Calculated properties

Crystal	Space group	Method	Total magnetic moment per atom [μB/atom]
Y2Co2In	No. 71	PBEsol+SOC	0.09
VSi5C6	No. 156	PBEsol	0.05